First-principles data

Q: What does DFT-r2SCAN give for L12 ytterbium trialuminide?
A: The electronic density of states at the Fermi level N(E_F) is 0.46 per eV per atom.